First-principles data

At the r²SCAN level, CoPtSi [F-43m] shows a B$_0$ of 168 GPa.
According to r²SCAN, Ca$_3$Al$_2$Si$_3$ [Cmcm, no. 63] has a B$_0$ of 50 GPa.
According to r2SCAN+rVV10, Sr6Bi3O [Cmc21] has a B$_0$ of 27 GPa.
According to r2SCAN+U, MnNb3O8 [Cm] has a B$_0$ of 165 GPa.
According to r²SCAN, Sc$_4$CoNi$_2$Pd [R-3m, no. 166] has a B$_0$ of 111 GPa.
At the r²SCAN level, RuPdPt$_2$ [P4/mmm, no. 123] shows a B$_0$ of 258 GPa.
According to r²SCAN, Mo$_2$CuAl$_5$ [P4/mmm, no. 123] has a B$_0$ of 158 GPa.
According to r²SCAN, BaAl$_2$As$_2$O$_7$ [R32, no. 155] has a B$_0$ of 69 GPa.
According to r²SCAN, SrInAl [C2/m] has a B$_0$ of 44 GPa.
At the r²SCAN level, VRu2Rh [P4/mmm] shows a B$_0$ of 295 GPa.
At the r²SCAN level, Ni$_3$Pt$_2$Si$_2$ [C2/m, no. 12] shows a B$_0$ of 224 GPa.
At the r²SCAN level, V3WIr4 [Cmmm] shows a B$_0$ of 306 GPa.
According to r2SCAN+U+rVV10, CoSb$_2$S$_2$O$_4$F$_{12}$ [P-1, no. 2] has a B$_0$ of 18 GPa.
According to r2SCAN+rVV10, hexagonal BaCl$_2$ has a B$_0$ of 40 GPa. Experiment gives BaCl2 (Pnma) a bulk modulus of 47.2 GPa.
According to r2SCAN+rVV10, K2PtCl4 [P4/mmm] has a B$_0$ of 18 GPa.
According to r2SCAN+rVV10, NH$_4$ZrF$_5$·H$_2$O [P2$_1$/c, no. 14] has a B$_0$ of 32 GPa.
According to r2SCAN+rVV10, Sc5GeTe5 [C2/m] has a B$_0$ of 60 GPa.
At the r²SCAN level, SrPdAl$_2$ [Cmcm, no. 63] shows a B$_0$ of 57 GPa.
At the r2SCAN+U level, Sr6CoRu2O12 [C2/m] shows a B$_0$ of 125 GPa.
According to r²SCAN, LaIrC$_2$ [Cc, no. 9] has a B$_0$ of 170 GPa.
According to r2SCAN+rVV10, SnGeTe2 [Pm] has a B$_0$ of 35 GPa.
At the r²SCAN level, PaN [Fm-3m, no. 225] shows a B$_0$ of 234 GPa.
At the r²SCAN level, BaAgIn$_2$Ga [I4mm, no. 107] shows a B$_0$ of 50 GPa.
At the r2SCAN+rVV10 level, Sn$_6$Sb$_2$AsTe$_3$ [C2/m, no. 12] shows a B$_0$ of 55 GPa.